Simulation summary

DFT (PBEsol) run on ordered Hf0.4Zr0.6S2, As_S (site 1 of 5) in a sheet, with 5% arsenic finished: theoretical maximum gap around the Fermi energy = 0.533 eV, theoretical gap between the highest occupied and lowest unoccupied levels = 0.000 eV